First-principles data

Within r²SCAN, Sc$_{6}$Au$_{5}$In (Immm, orthorhombic) (remark: metallic, and in good metals electrons carry most of the heat) is found to have a bulk/shear modulus ratio of 2.91, a longitudinal sound velocity of 4.05 km/s, a transverse speed of sound of 1.97 km/s, a Debye velocity of 2.21 km/s, a θ$_{D}$ of 243 K and a κ$_{min}$ of 0.61 W/m-K.
ScPt2Si2 (C2/m) was studied in r²SCAN, where its V$_{zz}$(Sc) equals -3.67 ×10²¹ V/m², its asymmetry parameter of the electric field gradient at Sc equals 0.68, its magnitude of the Sc quadrupole coupling constant equals 19.5 MHz, its position of the highest-frequency peak in the scandium NQR spectrum equals 3.98 MHz, its V$_{zz}$(Si) equals -1.59 ×10²¹ V/m² and its asymmetry parameter of the electric field gradient at Si equals 0.81.
Ni$_{3}$Sn (P6$_{3}$/mmc, hexagonal) was studied in r²SCAN, where its CIELAB lightness L* equals 81, its CIE a* equals -3, its b* coordinate in CIELAB colour space equals 11 and its CIELAB chroma equals 12.
Zr5CrSb2 (I4/mcm) was studied in r²SCAN, where its worst-axis ρ$_{0λ}$ equals 40.8 ×10⁻¹⁶ Ω m².
Na8PbO6 (R-3) was studied in r²SCAN shifted to the HSE06 gap, where its calculated excess of the optical onset over the energy gap equals 0.05 eV, its E$_{onset}$ (direct absorption, α = 10/μm) equals 3.22 eV, its α$_{dir}$(589 nm) equals 0.00 per μm and its theoretical maximum power conversion efficiency of a 0.5 μm thick solar cell from direct absorption equals 7.3 %.
Within r²SCAN, Ag$_{2}$Te (silver telluride) (Pmmn, orthorhombic) is found to have an Ag 4d projected DOS at the Fermi level (states/eV per Ag atom) of 0.002, a Te 5s projected DOS at the Fermi level (states/eV per Te atom) of 0.00 and a Te 5p projected DOS at the Fermi level (states/eV per Te atom) of 0.015.
Within r²SCAN, SrAuZn$_{2}$In (Imm2, orthorhombic) is found to have an abs. cross section per particle volume (small sphere in water, 400–700 nm) of 25 μm²/μm³ and an abs. cross section per particle volume (small sphere in water, 700–1350 nm) of 4.5 μm²/μm³.
LaPd$_{4}$Cu (P$\bar{6}$m2, hexagonal) was studied in r²SCAN (remark: metallic, and in good metals electrons carry most of the heat), where its bulk/shear modulus ratio equals 3.00, its longitudinal sound velocity equals 4.48 km/s, its transverse speed of sound equals 2.15 km/s, its Debye velocity equals 2.42 km/s, its θ$_{D}$ equals 275 K and its κ$_{min}$ equals 0.71 W/m-K.